* Sr3Mg4ON4 in C2/m: r2SCAN volume 14.9 Å³/atom